Simulation summary

With r2SCAN+rVV10, we obtain for an inhibitor layer of (dimethylamino)trimethylsilane (bound by SiMe3(NMe2) → SiC5H14N* + ½ H2) on bare cubic TaN(100), distorted (surface cell area 1.54 nm², 0.6 molecules nm⁻²) (remark: its electronic state is in doubt) a fraction of the surface covered by the molecules' van der Waals spheres of 0.28, a diameter of the widest opening of 9.7 Å and a mean height of the molecules' top atoms above the surface of 4.9 Å.